Calculated properties

When AlB2-type lutetium diboride is calculated with PBEsol, Reuss's bound at 300 K, the PBEsol Reuss bulk modulus K_R at 300 K is 180.5 GPa. We ran GGA-PBEsol on Li2Ge (space group P-3m1) and found that its enthalpy of formation is -0.35 eV/atom. We ran r2SCAN meta-GGA on HfScSb (space group P4/nmm) and found that its mean atomic volume is 22.8 Å³ per atom. When ScHO (space group P2_1/c) is calculated with r2SCAN meta-GGA, the net magnetic moment μ is 0.00 μB/atom. We ran vdW-DF-cx on ZrSi2S6 (space group C2/m) and found that its enthalpy of formation is -0.84 eV/atom. When PdNbCu3Te4 (space group P-43m) (temperature: 300, bands: hse06, carriers: electrons, doping: 19) is calculated with r2SCAN's bands fitted to HSE06's (with spin-orbit coupling), the HSE06 band gap of the underlying bands, including spin–orbit coupling is 1.33 eV. We ran r2SCAN meta-GGA on AlY3C (space group Pm-3m) (remark: only rough, in a semimetal) and found that its intermediate principal plasma energy normalized to the largest is 1. We ran rev-vdW-DF2 on RaCdTlH (space group P4/nmm) and found that its enthalpy of formation is -0.29 eV/atom. We ran r2SCAN, of the electrons alone, at long wavelengths on Na2B2Se7 (space group C2/c) and found that its Δn is 0.601 and its real part of the refractive index is 2.388. We ran r2SCAN+rVV10 on ordered BaZr0.25Ti0.75O3 (space group R3m) and found that its enthalpy of formation is -3.53 eV/atom. When Ti2TaAl (space group Fm-3m) is calculated with GGA-PBE, the enthalpy of formation is -0.17 eV/atom. When AuSe2Cl (space group Cmcm) (temperature: 300) is calculated with a constant relaxation time in r2SCAN with spin-orbit coupling, the undoped Seebeck coefficient at 300 K is 2 uV/K. When YB3O6 (space group Ibam) is calculated with r2SCAN+rVV10, the mean atomic volume is 9.7 Å³ per atom. When TlInSe2 (space group I4/mcm) is calculated with HSE06+D3, the calculated minimum direct energy gap is 0.93 eV, the D_calc is 7.46 g/cm³ and the E_compound − E_competing phases is -48 meV atom⁻¹. As measured, it has a smallest direct gap of 1.36 eV (TlSe type, single crystal, forbidden direct transition fit, optical absorption) and a density of 7.18 g/cm³ (tetragonal, single crystal, 293 K). When SnGe2Cl6 (space group P-31m) is calculated with r2SCAN+rVV10, the D_calc is 3.27 g/cm³ and the energy of cohesion is 3.11 eV/atom. When Bi2Ag3Sr (space group P-3m1) is calculated with r2SCAN meta-GGA, the enthalpy of formation is -0.25 eV/atom. When RbHg2TaF8 (space group P-31c) is calculated with HSE06 hybrid DFT (remark: without LO-TO splitting), the ω_max(Γ) is 689 cm⁻¹. We ran a constant relaxation time in r2SCAN with spin-orbit coupling on CuNdOTe (space group P4/nmm) (temperature: 600, doping: 20) and found that its n-type Seebeck coefficient S (CRTA, n = 10²⁰ cm⁻³, T = 600 K) is -312 uV/K and its p-type Seebeck coefficient S (CRTA, p = 10²⁰ cm⁻³, T = 600 K) is 198 uV/K. When Rb3AuSn4 (space group Pmmn) is calculated with r2SCAN meta-GGA, the D_calc is 4.85 g/cm³ and the energy of cohesion is 2.73 eV/atom. When BaMgH4 (space group Cmcm) is calculated with a symmetry test for piezoelectricity, the maximum shear piezoelectric coefficient is 0.0 pC/N. When Pd2CsSe3 (space group R-3m) is calculated with r2SCAN meta-GGA, the high-frequency relative permittivity is 10.02. When Ru2TcSi2 (space group I4mm) is calculated with r2SCAN meta-GGA, the D_calc is 9.29 g/cm³, the E_compound − E_competing phases is 46 meV atom⁻¹, the energy of cohesion is 6.12 eV/atom and the D(E_F) is 0.44 per eV per atom. We ran HSE06 hybrid DFT on Zn4NaSb3 (space group P6_3/mmc) and found that its calculated VBM–CBM gap is 0.00 eV. We ran r2SCAN meta-GGA on SnNiSc (space group F-43m) and found that its 300 K resistivity of 8-nm-wide square nanowires calculated with the r²SCAN functional is 53.7 μΩ-cm.